Simulation summary

Crystal; Space group; System; Method; Result
InAlS3; R3c; (11-20) surface, 9.5 Å film; DFT (PBE); computed lowest direct band-gap energy E_dir 1.354 eV
HfZnO3; C2/m, No. 12; -; DFT (PBE); ΔEf -2.65 eV/atom
MoS2; -; neutral Mo vacancy in a sheet, 36-atom cell, Mo-rich; DFT (PBE); formation enthalpy 7.17 eV
PtOsO4; Cmmm, No. 65; -; DFT (PBE); bulk modulus B0 240 GPa